Mo(110) (clean surface), reaction AlMe3 → AlMe2* + Me* (AlMe3 = trimethylaluminium), lateral cell area: 1.12 nm²
functional: r²SCAN+rVV10
Al–C separation at the saddle point for the bond that breaks: 2.12 Å
TS imaginary frequency (lower bound): 86 cm⁻¹